DFT results

With HSE06, we obtain for N_{i} in Si2(CN2)N2 (space group #41) a (+/0) level relative to the valence band maximum of 1.63 eV, a (+/0) level's depth below the conduction band minimum of 4.16 eV, a (0/-) level relative to the valence band maximum of 2.27 eV, a (0/-) level's depth below the conduction band minimum of 3.52 eV, a (-/2-) level relative to the valence band maximum of 3.58 eV and a (-/2-) level's depth below the conduction band minimum of 2.21 eV. With HSE06, we obtain for migration of the Ni_{Mg}–v_{Mg} pair in rock-salt magnesia (space group #225) (q=-2, unpaired electrons: 2) a migration barrier for 3D percolation of 1.99 eV and a maximum E_saddle among steps that move the dopant of 1.99 eV. With r2SCAN, we obtain for the (100) facet of Ti2Co2Ir2GaAl (space group #115) (TiCoIrGa-terminated, with TiCoIrAl beneath) an electron work function of 4.47 eV. Calculations on Ni on Al's site in AuAlSe2 (space group Ibam) with r2SCAN+rVV10 with HSE06 band edges yield a (0/-) level relative to the valence band maximum of 0.01 eV, a (0/-) level's depth below the conduction band minimum of 2.02 eV, a (-/2-) level relative to the valence band maximum of 1.82 eV and a (-/2-) level's depth below the conduction band minimum of 0.21 eV. Calculations on P_{Te}–v_{Zn} in cubic zinc telluride with HSE06 (remark: the host may rearrange around P_Te–v_Zn(+1); P_Te–v_Zn can rearrange into a lower defect) yield a (+/-) level relative to the valence band maximum of 0.45 eV and a (+/-) level's depth below the conduction band minimum of 1.79 eV. With r2SCAN, we obtain for the (131) facet of Mg6Se5S (space group #12) (Mg6Se5S-terminated, with Mg6Se5S beneath, from the bulk band edges) an ionisation energy of 5.30 eV. Calculations on v_{O} in barium calcium carbonate (space group #11) (Wyckoff 4f, x = 0.35, y = 0.54, z = 0.11, most favourable chemical potentials for this defect) with r2SCAN with HSE06 band edges yield a defect formation energy at the valence band maximum (q = +2) of -2.67 eV, a defect formation energy at the valence band maximum (q = +1) of -0.32 eV, a defect formation energy at the valence band maximum (q = 0) of 2.03 eV, a defect formation energy at the valence band maximum (q = -1) of 7.44 eV and a defect formation energy at the valence band maximum (q = -2) of 13.62 eV. Calculations on MnNbSe4 (space group #10) with r2SCAN+rVV10 yield a saturation magnetization of 0.34 T and a spin polarization of the density of states at the Fermi level of 64 %.